Compound  System  Functional  Remark  I<sub>IR</sub> per cell (E ⊥ surface) [km/mol]
H/Si(100)-(2×1) at 1 ML coverage (one H on each dimerized Si)  band of the rock of CH3 bonded to C (mixed with the C-C stretch of CH3 bonded to C; the higher in wavenumber of 2 such; one mode per cell) at the reacting site after the step Si-H* + Hf(NEtMe)4 → Si-NEtMe* + HfH(NEtMe)3, cell covering 1.2 square nanometres  rev-vdW-DF2  not checked against measurements; the product may have lower forms  0.1